DFT results

crystal  space group  system  method  ionisation energy [eV]  measured
InScO3 (11-20)  R3c, #161  5.4 Å thick film  DFT-PBEsol  6.0  -
InAlO3 (11-20)  R3c, #161  10.3 Å thick film  DFT-PBEsol  6.7  -
PAsO4  -  two-dimensional crystal  HSE06@PBE  10.0  -
AlTaO4 (001)  C2/m, #12  6.2 Å thick film  WC  6.9  -
GeSi3C3Sn (11-20)  P3m1, #156  8.3 Å thick film  DFT (LDA)  4.7  -
SnO  Pmn2_1, #31  two-dimensional crystal, 1L  optB88-vdW  5.5  SnO (P4/nmm): ionisation energy 4.65 eV (film, p-type, measured in air, photoelectron spectroscopy in air)
LaLuO3 (001)  P2_1/m, #11  13.3 Å thick film  PBE0@PBE  5.7  -
monoclinic InGaO3 (100)  C2/m, #12  6.4 Å thick film  r²SCANh  7.7  -
In3AsSb2 (010)  Imm2, #44  6.8 Å thick film  PBE+D4  4.7  -
Al2O3 (11-20)  R-3, #148  4.8 Å thick film  RPBE  6.9  -
gamma-In2S3  P-3m1, #164  two-dimensional crystal, 1L  HSE06@PBE  7.5  -
LiBiCl4  C2/m, #12  two-dimensional crystal, N = 2 layers  PBE+D3  7.5  -